Simulation summary

r2SCAN+rVV10 gives BaCaN (P3m1) a spectral width of the indefinite-permittivity range of 0.50 eV and an interband ε_2 averaged over 800–2500 nm of 2.0.
r2SCAN gives tetragonal Sr-Pd-Zn-Al compound Sr2Pd3Zn4Al (No. 115) a spectral width of the indefinite-permittivity range of 0.00 eV and an interband ε_2 averaged over 800–2500 nm of 42.
r2SCAN predicts that trigonal Mg-Ir-Pd compound Mg6IrPd2 (No. 164) has a spectral width of the indefinite-permittivity range of 0.00 eV and an interband ε_2 averaged over 800–2500 nm of 45.
r2SCAN predicts that tetragonal Mg-Ga-Sn compound Mg2Ga9Sn (No. 123) has a spectral width of the indefinite-permittivity range of 0.00 eV and an interband ε_2 averaged over 800–2500 nm of 119.
r2SCAN predicts that Y4AgSeS2 (P2/m) has a spectral width of the indefinite-permittivity range of 0.00 eV and an interband ε_2 averaged over 800–2500 nm of 25.
r2SCAN predicts that monoclinic La-Ir-Ag-Zn compound La2IrAgZn (No. 11) has a spectral width of the indefinite-permittivity range of 0.00 eV and an interband ε_2 averaged over 800–2500 nm of 44.
r2SCAN gives Ru2AlGe (Pmma) a spectral width of the indefinite-permittivity range of 0.00 eV and an interband ε_2 averaged over 800–2500 nm of 6.5.
r2SCAN gives tetragonal Y-Ga compound YGa6 (No. 125) a spectral width of the indefinite-permittivity range of 0.00 eV and an interband ε_2 averaged over 800–2500 nm of 42.
r2SCAN gives La5Ru2Au (I4/mcm) a spectral width of the indefinite-permittivity range of 0.00 eV and an interband ε_2 averaged over 800–2500 nm of 52.
r2SCAN gives orthorhombic Y-Sc-Ir compound YSc5Ir6 (No. 65) a spectral width of the indefinite-permittivity range of 0.00 eV and an interband ε_2 averaged over 800–2500 nm of 56.
r2SCAN gives Ti4CuAg (P4/mmm) a spectral width of the indefinite-permittivity range of 0.00 eV and an interband ε_2 averaged over 800–2500 nm of 39.
r2SCAN gives triclinic Au3Ge2Sb2 (No. 2) a spectral width of the indefinite-permittivity range of 0.00 eV and an interband ε_2 averaged over 800–2500 nm of 82.
r2SCAN gives monoclinic nickel bismuth telluride (Ni2Bi3Te) (No. 12) a spectral width of the indefinite-permittivity range of 0.00 eV and an interband ε_2 averaged over 800–2500 nm of 45.
r2SCAN gives trigonal Ni-Rh-Zn compound NiRh2Zn3 (No. 164) a spectral width of the indefinite-permittivity range of 0.00 eV and an interband ε_2 averaged over 800–2500 nm of 20.
r2SCAN predicts that tetragonal Ta-Nb-Mo compound TaNb2Mo (No. 139) has a spectral width of the indefinite-permittivity range of 0.00 eV and an interband ε_2 averaged over 800–2500 nm of 24.
r2SCAN gives ZrPtZn (Cmcm) a spectral width of the indefinite-permittivity range of 0.00 eV and an interband ε_2 averaged over 800–2500 nm of 30.
r2SCAN predicts that orthorhombic Sr-Mg-Pd compound SrMg5Pd2 (No. 71) has a spectral width of the indefinite-permittivity range of 0.00 eV and an interband ε_2 averaged over 800–2500 nm of 39.
r2SCAN predicts that hexagonal Ca-Cu-Zn compound CaCu3Zn2 (No. 191) has a spectral width of the indefinite-permittivity range of 0.00 eV and an interband ε_2 averaged over 800–2500 nm of 34.
r2SCAN gives CaAu2ZnGa (I-4m2) a spectral width of the indefinite-permittivity range of 0.00 eV and an interband ε_2 averaged over 800–2500 nm of 34.
r2SCAN+rVV10 gives orthorhombic Sr-La-Pd compound SrLaPd (No. 63) a spectral width of the indefinite-permittivity range of 0.00 eV and an interband ε_2 averaged over 800–2500 nm of 25.
r2SCAN gives La2NiAg (P4/mmm) a spectral width of the indefinite-permittivity range of 0.00 eV and an interband ε_2 averaged over 800–2500 nm of 18.
r2SCAN predicts that hexagonal Y-Ag-Ga compound YAgGa (No. 187) has a spectral width of the indefinite-permittivity range of 0.00 eV and an interband ε_2 averaged over 800–2500 nm of 33.
r2SCAN predicts that orthorhombic La-Ni-Ag compound LaNiAg2 (No. 63) has a spectral width of the indefinite-permittivity range of 0.00 eV and an interband ε_2 averaged over 800–2500 nm of 34.
r2SCAN predicts that orthorhombic Ca-Pt-Zn compound Ca2PtZn (No. 38) has a spectral width of the indefinite-permittivity range of 0.00 eV and an interband ε_2 averaged over 800–2500 nm of 26.
r2SCAN gives rhombohedral Ca-Pt-Ga-Al compound CaPt4Ga2Al (No. 166) a spectral width of the indefinite-permittivity range of 0.00 eV and an interband ε_2 averaged over 800–2500 nm of 34.
r2SCAN predicts that rhombohedral Ca2Ni6SiP (No. 166) has a spectral width of the indefinite-permittivity range of 0.00 eV and an interband ε_2 averaged over 800–2500 nm of 31.
r2SCAN gives rhombohedral zirconium nickel silicide (Zr2Ni3Si) (No. 166) a spectral width of the indefinite-permittivity range of 0.00 eV and an interband ε_2 averaged over 800–2500 nm of 45.
r2SCAN predicts that rhombohedral La-Zn-Ga compound La2Zn15Ga2 (No. 166) has a spectral width of the indefinite-permittivity range of 0.00 eV and an interband ε_2 averaged over 800–2500 nm of 51.
r2SCAN gives monoclinic Mg-Sn compound MgSn (No. 12) a spectral width of the indefinite-permittivity range of 0.00 eV and an interband ε_2 averaged over 800–2500 nm of 29.
r2SCAN gives monoclinic Pt-Au-Ga compound PtAuGa2 (No. 12) a spectral width of the indefinite-permittivity range of 0.10 eV and an interband ε_2 averaged over 800–2500 nm of 17.
r2SCAN gives trigonal scandium hafnium nitride (Sc2Hf3N4) (No. 164) a spectral width of the indefinite-permittivity range of 0.00 eV and an interband ε_2 averaged over 800–2500 nm of 33.
r2SCAN predicts that Ni8BP2 (C2/m) has a spectral width of the indefinite-permittivity range of 0.00 eV and an interband ε_2 averaged over 800–2500 nm of 33.